Simulation summary

[PW91] Ta2VC2 [R-3m]: electronic DOS g(E_F) = 0.338 states/eV per atom
[r²SCAN] TlZnCuSb₂ [#47] (remark: doubtful): electronic DOS g(E_F) = 0.471 states/eV per atom
[GGA-PBEsol] rock-salt TiN [Fm-3m], at 12 GPa: electronic DOS g(E_F) = 0.391 states/eV per atom, average Fermi velocity = 7.591 10⁵ m/s
[GGA-PBE] Ru₂BiTiO₆ [#146]: electronic DOS g(E_F) = 1.091 states/eV per atom
[LAK] BaCaTiNbO6 [P4mm], at 10 GPa: electronic DOS g(E_F) = 0.206 states/eV per atom
[rev-vdW-DF2] Ga₂Ge₂Se₂S₃ [#156]: electronic DOS g(E_F) = 0.092 states/eV per atom
[GGA-PBEsol] Pd: electronic DOS g(E_F) = 2.407 states/eV per atom, average Fermi velocity = 2.715 10⁵ m/s, Hill shear modulus = 53.87 GPa, E_VRH = 148.6 GPa, C11 = 246.9 GPa, C12 = 184.7 GPa [measured: shear modulus 43 GPa (polycrystal), Young's modulus 121 GPa (fcc, 293 K, dynamic), C11 222.13 GPa (single crystal, 293 K, ultrasonic), C12 176.04 GPa (fcc, single crystal, 300 K, adiabatic)]
[GGA-PBE] NbHf₂C₃ [#164]: electronic DOS g(E_F) = 0.267 states/eV per atom
[GGA-PBE] TiSiTe2 [Pmm2], at 1.5 GPa: electronic DOS g(E_F) = 0.517 states/eV per atom
[GGA-PBEsol] CoMnF₄ [#65]: electronic DOS g(E_F) = 0.344 states/eV per atom, spin polarisation near the Fermi level = 100 %, largest local magnetic moment (spin contribution) = 4.479 μB
[r²SCAN] Ge₂Ga₂Te₅ [#164]: electronic DOS g(E_F) = 0.381 states/eV per atom
[r²SCAN] HfSiCSn [#156], lattice parameters set to GeSiCSn values: electronic DOS g(E_F) = 0.498 states/eV per atom